alpha-phase Al₂O₃ with a clean exposed (1-102) plane, ordered monolayer of the amine C10H6F17N (R-NH2 → RNH2*, R = 1H,1H,2H,2H-perfluorodecyl), 3.08 molecules/nm², 3 per cell by BEEF-vdW on rev-vdW-DF2 geometries (remark: this kind of calculation missed its lab check; such changes were mostly too negative) -> change in work function on coating (the step in the vacuum level, with no band bending) -1.02 eV
chlorine-passivated (2×1) reconstruction of the germanium (001) surface, outside the reaction site, reaction CH3* + H* → CH4(g) (recombinative desorption) at the two atoms of one dimer (Ge-CH3 and Sn-H), in-plane supercell area 2.56 nm² by r²SCAN+rVV10 (remark: this method missed its lab check on barriers; the surface rearranged as it relaxed) -> activation barrier 1.92 eV, reverse barrier (from the adsorbed products) 1.46 eV
amorphous In-Ga-Zn-O (In:Ga:Zn = 1:3:2), Zn atom (neighbours O at 1.97, 1.97, 2.01 and 2.10 Å; nearest metal Ga at 3.11 Å; 3.7 Å from the defect) at an O vacancy with one H 3.9 Å away (charge 0; as H on metal; the missing O was bonded to 2 Ga and 1 Zn; the metals nearest to the vacant site are Zn at 1.4 Å, Ga at 1.9 Å, Ga at 2.3 Å, Zn at 3.1 Å and Zn at 3.7 Å) by DFT (r2SCAN) (remark: not checked against measurements; a learned potential made the glass; the isotropic part lacks core polarization; this form is never the stable one in HSE06) -> isotropic ⁶⁷Zn hyperfine coupling 13.1 MHz, principal ⁶⁷Zn hyperfine value (smallest in size) 12.0 MHz, principal ⁶⁷Zn hyperfine value (middle in size) 12.2 MHz, principal ⁶⁷Zn hyperfine value (largest in size) 15.1 MHz
amorphous In-Ga-Zn-O (In:Ga:Zn = 1:1:4), Zn atom (neighbours O at 1.91, 1.92, 2.06 and 2.06 Å; nearest metal Ga at 2.86 Å; 6.32 Å from the defect) at an O vacancy holding one H (charge 0; as H on metal; the missing O was bonded to 2 Ga and 2 Zn; nearest metals Ga at 1.8 Å, Zn at 1.8 Å, Zn at 2.5 Å, Ga at 2.6 Å and Zn at 3.3 Å) by HSE06 on r²SCAN geometries (remark: not checked against measurements; a learned potential made the glass; it may ionize in a larger cell; the isotropic part lacks core polarization; this form is never the stable one in HSE06) -> isotropic ⁶⁷Zn hyperfine coupling 13.8 MHz, principal ⁶⁷Zn hyperfine value (smallest in size) 13.3 MHz, principal ⁶⁷Zn hyperfine value (middle in size) 13.4 MHz, principal ⁶⁷Zn hyperfine value (largest in size) 14.7 MHz
amorphous SiO2 with 4.1 Si-CH3 per nm², one impact of a neutral 15 eV Ar atom, incident along the normal, on a line that passes 0.98 Å from H 1.2 Å above the top and 1.54 Å from H 1.4 Å above the top, slab at 0 K, depths below the host's highest atom, negative above it by r²SCAN molecular dynamics (remark: the total energy wasn't well conserved; one trajectory, not a mean; a learned potential made the glass) -> kinetic energy of the slab (at 1.3 fs) 0.00 eV, kinetic energy of the slab (at 8.8 fs) 0.00 eV, kinetic energy of the slab (at 16.3 fs) 0.12 eV, kinetic energy of the slab (at 25.3 fs) 1.00 eV, kinetic energy of the slab (at 31.3 fs) 1.87 eV, kinetic energy of the slab (at 35.8 fs) 2.96 eV
amorphous In-Ga-Zn oxide (In:Ga:Zn = 1:4:1), O atom (bonded to 3 Ga; 2.85 Å from the defect) at an O vacancy holding one H (charge +1; as H on metal; the missing O was bonded to 1 In and 3 Ga; nearest metals Ga at 1.9 Å, Ga at 2.1 Å, Ga at 2.5 Å, In at 2.5 Å and Ga at 3.2 Å) by DFT (r2SCAN) (remark: such values missed their lab check; a learned potential made the glass) -> quadrupole coupling C_Q of ¹⁷O 4.67 MHz, field-gradient asymmetry η 0.35
the reaction SiH3N(CH3)2* → SiH2N(CH3)2* + H* on Si-terminated CoSi2(111) precovered with 3.4 acac per nm², 1.49 nm² cell, acac: acetylacetonate by rev-vdW-DF2 (remark: this method missed its lab check on clean surfaces' barriers; the layer has a lower arrangement that the search missed; the surface itself rearranges; counts from the reactant's rearranged layer; the top may be too high, as its layer is in a higher form than the reactant's) -> energy of the transition state relative to the gas-phase reactant 0.80 eV
Ge–Ge bond scission in Ge(GeH₃)₃-GeH₃ (Ge cluster model) by aqueous HF₂⁻ in the presence of NH₄⁺, direct mechanism with no adduct intermediate, 3 additional explicit waters, preformed etchant complex at 1 mol/L by PBE0-D3(BJ)/SMD//B3LYP-D4 (remark: this method missed its lab check; the change with temperature is unreliable; ωB97M-V's barriers for Ge and SiGe are far above those from measured etch rates) -> log10 of the Eyring rate per bond in s⁻¹ (80 °C, 1 mol/L of preassociated etchant) -14.3
non-crystalline In-Zn oxide of metal composition In:Zn = 5:1, O atom (bonded to 3 In and 1 Zn; 2.93 Å from the defect) at interstitial H (charge -1; as H on metal; nearest metals In at 1.9 Å, In at 2.0 Å, Zn at 2.7 Å, In at 3.2 Å and In at 3.4 Å) by DFT (r2SCAN) (remark: not checked against measurements; a learned potential made the glass; usually not the lowest form at this charge; without the cell's charged background, about 0.2 eV higher per unit of positive charge; with the core hole its sign may differ) -> initial-state O 1s binding-energy shift (relative to its element's mean in the defect-free film) -0.54 eV, initial-state O 1s binding-energy shift (relative to the same atom without the defect) -0.09 eV
V_Si near the SiO₂/Si₀.₇₅Ge₀.₂₅(110) interface (Si₀.₇₅Ge₀.₂₅ pseudomorphic to Si), 8.7-Å depth into Si₀.₇₅Ge₀.₂₅ relative to interface 1, bonded to 4 Si atoms by TASK (remark: one site in one model; a nearby site is lower; a lower state of another sort isn't counted; the same calculation in HSE06 missed its lab check) -> effective correlation energy U (charge -1) 0.04 eV
non-crystalline In-Ga oxide of metal composition In:Ga = 1:2, Ga atom (neighbours O at 1.85, 1.93, 1.97 and 1.98 Å; nearest metal Ga at 2.68 Å; 2.09 Å from the defect) at an O vacancy holding one H (charge 0; as H on metal; the missing O was bonded to 4 Ga; nearest metals Ga at 1.7 Å, Ga at 2.0 Å, Ga at 2.1 Å, Ga at 2.1 Å and Ga at 3.3 Å) by DFT (r2SCAN) (remark: not checked against measurements; a learned potential made the glass; this method's Ga and In couplings were 30 to 70% too small in two measured radicals; the isotropic part lacks core polarization; this form is never the stable one in HSE06) -> isotropic ⁶⁹Ga hyperfine coupling 779 MHz, principal ⁶⁹Ga hyperfine value (smallest in size) 734 MHz, principal ⁶⁹Ga hyperfine value (middle in size) 738 MHz, principal ⁶⁹Ga hyperfine value (largest in size) 865 MHz
diffusion of the pair of substitutional S and a vacancy on Al sites along the coincidence interface of Al3Sc(111) with O-terminated α-quartz SiO2(0001), matched at 3:4 surface cells, rotated by 30°, SiO2 strained by 1.7% and 1.7% by RPBE (remark: the same calculation in r2SCAN missed its lab check; an idealized interface; a lower structure may exist) -> migration barrier (along [10-1]) 2.80 eV, migration barrier (along [-12-1]) 2.80 eV, migration barrier in the easiest direction minus the bulk's 1.57 eV, migration barrier in the easiest direction minus the bulk's, plus the segregation energy -2.30 eV